AuAl₂/ZnTe (001) interface by r2SCAN with HSE06 band edges (remark: this method failed a lab check: a barrier's change between two contacts on one III–V crystal; this method failed a lab check: a barrier's change between two nitrides or other such compounds on Si or Ge) => Schottky barrier to the conduction band 1.17 eV, Schottky barrier to the valence band 0.79 eV
LaIn0.5Al0.5O3/SrTi0.75Sn0.25O3 heterojunction, strained to LaIn0.5Al0.5O3 (001) by a dielectric-dependent hybrid + spin-orbit coupling => valence band step from SrTi0.75Sn0.25O3 to LaIn0.5Al0.5O3 -0.007 eV, calculated band gap Eg of LaIn0.5Al0.5O3 6.271 eV, calculated band gap Eg of SrTi0.75Sn0.25O3 3.750 eV
Sb₂S₃ (100) (Pnma)/CuGaTe₂ (103) (I4̄2d) junction by r2SCAN+rVV10 with HSE06 band edges => valence band step from CuGaTe₂ to Sb₂S₃ -1.14 eV, conduction band step from CuGaTe₂ to Sb₂S₃ -0.55 eV
Zr (0001) (P6₃/mmc) grown on CdSnAs₂ (110) (I4̄2d) by r2SCAN+rVV10 => minimum atom–atom distance between film and substrate 2.64 Å, interface dipole barrier -0.09 eV
substitutional B on the Si site at the CaF₂/Si(111) interface, 1.95×10¹⁴ cm⁻² by HSE (remark: an idealized interface; this method failed its lab check) => segregation energy from bulk Si 0.02 eV
K₃AuO (110) (Pm3̄m)/CdZnTe₂ (112) (P4̄m2) [zincblende (110)] junction by r2SCAN+rVV10 with HSE06 band edges => valence band step from CdZnTe₂ to K₃AuO 1.23 eV, conduction band step from CdZnTe₂ to K₃AuO 1.10 eV
GaAs/Si₀.₀₆₂₅Ge₀.₈₁₂₅Sn₀.₁₂₅ heterojunction, strained to Ge (110) by HSE06 + spin-orbit coupling (remark: this method failed a lab check: barrier for electrons) => conduction band step from GaAs to Si₀.₀₆₂₅Ge₀.₈₁₂₅Sn₀.₁₂₅ -0.135 eV
substitutional B impurity (Ge or Si site) at the Si₀.₇₅Ge₀.₂₅-on-Si(001) interface, 1.69×10¹⁴ cm⁻² by HSE (remark: the alloy is an ordered stand-in) => segregation energy from bulk Si -0.11 eV, interfacial segregation energy relative to bulk Si₀.₇₅Ge₀.₂₅ 0.03 eV, transfer energy from bulk Si to bulk Si₀.₇₅Ge₀.₂₅ -0.13 eV